DFT results

| Formula | Symmetry | Theory | Remark | Result |
|---|---|---|---|---|
| CoCrAsO6 | P42nm | DFT (PBE) | - | volumetric mass density 5.55 g/cc; energy relative to the most stable decomposition products 27 meV per atom; cohesive energy 4.76 eV/atom; density of states at the Fermi energy 0.22 per eV per atom |
| ZrCu4Cd | F-43m | the RPA on formation and cohesion (on PBEsol's orbitals) | from hcp Zr | formation energy from exact exchange plus RPA correlation (EXX+RPA) -0.19 eV/atom |